{"formula": "gaseous NbPhCl4⁻", "case": "doublet, anion of: tetrachloro(phenyl)niobium", "xc": "ωB97X-D3(BJ)", "E_ZPE [eV]": 2.593}
{"formula": "gaseous LaCl3(CO)", "case": "name: carbonyltrichlorolanthanum", "xc": "ωB97X-D3(BJ)", "E_ZPE [eV]": 0.260, "smallest harmonic wavenumber [cm-1]": 26, "highest harmonic vibrational frequency [cm-1]": 2313}
{"formula": "gaseous Sc(tBu)Cl2⁺", "case": "doublet, rearranged, cation of: (tert-butyl)dichloroscandium", "xc": "ωB97X-D3(BJ)", "E_ZPE [eV]": 3.297}
{"formula": "gaseous MoCl(NCMe)⁻", "case": "quintet, rearranged, anion of: (acetonitrile)chloromolybdenum", "xc": "ωB97X-D3(BJ)", "E_ZPE [eV]": 1.274, "smallest harmonic wavenumber [cm-1]": 55, "highest harmonic vibrational frequency [cm-1]": 3105}
{"formula": "gaseous Nb(tBu)F4⁺", "case": "doublet, cation of: (tert-butyl)tetrafluoroniobium", "xc": "ωB97X-D3(BJ)", "remark": "the ion is at best metastable", "E_ZPE [eV]": 3.525}
{"formula": "gaseous In(OH)(Me-amd)2⁻", "case": "doublet, rearranged, anion of: bis(N,N'-dimethylacetamidinato)(hydroxo)indium", "xc": "ωB97X-D3(BJ)", "E_ZPE [eV]": 7.468}
{"formula": "gaseous ScCp2(SiH3)", "case": "name: bis(cyclopentadienyl)(silyl)scandium", "xc": "ωB97X-D3(BJ)", "E_ZPE [eV]": 5.282}
{"formula": "gaseous B(NH2)(NHtBu)2⁺", "case": "doublet, cation of: aminobis(tert-butylamino)borane", "xc": "ωB97X-D3(BJ)", "E_ZPE [eV]": 8.453}
{"formula": "gaseous AsMe2(OSiMe3)⁺", "case": "doublet, cation of: dimethyl(trimethylsiloxy)arsine", "xc": "ωB97X-D3(BJ)", "E_ZPE [eV]": 5.195}
{"formula": "gaseous Ru(CO)(tBu-dad)", "case": "name: carbonyl(1,4-di-tert-butyl-1,4-diazabutadiene)ruthenium", "xc": "ωB97X-D3(BJ)", "remark": "a ground state's spin is unsure", "E_ZPE [eV]": 8.123}
{"formula": "gaseous YH(tBu)2", "case": "name: bis(tert-butyl)hydridoyttrium", "xc": "ωB97X-D3(BJ)", "E_ZPE [eV]": 6.625}
{"formula": "gaseous AsH(NEtMe)2⁻", "case": "doublet, anion of: bis(ethylmethylamino)arsine", "xc": "ωB97X-D3(BJ)", "remark": "the ion is at best metastable", "E_ZPE [eV]": 6.154}
{"formula": "gaseous Sn(OH)(iPr-amd)⁺", "case": "doublet, cation of: (N,N'-diisopropylacetamidinato)(hydroxo)tin", "xc": "ωB97X-D3(BJ)", "E_ZPE [eV]": 7.019}
{"formula": "gaseous YCl3(thf)", "case": "name: trichloro(tetrahydrofuran)yttrium", "xc": "ωB97X-D3(BJ)", "E_ZPE [eV]": 3.345}
{"formula": "gaseous SbCl2(NiPr2)", "case": "name: dichloro(diisopropylamido)antimony", "xc": "ωB97X-D3(BJ)", "E_ZPE [eV]": 5.406}
{"formula": "gaseous AsH(NEt2)2", "case": "name: bis(diethylamino)arsine", "xc": "ωB97X-D3(BJ)", "E_ZPE [eV]": 7.885}